First-principles data

Within r2SCAN+rVV10, a surface Zn atom (bonded to 3 O, and to O of the adsorbate; 1.3 Å below the adsorbate-free surface's top heavy atom) beside intact adsorbed hexafluoroacetylacetone (enol) on hydroxyl-terminated wurtzite ZnO(0001) with bridging OH at a surface density of 5.6 nm⁻² (θ = 0.92 nm⁻²) (remark: the slab has an unscreened polarization field; a bond of the surface opens) is found to have a shortest bond length Zn-O of 1.95 Å, a longest bond length Zn-O of 2.00 Å and a bond length Zn-O (to the adsorbate) of 2.18 Å.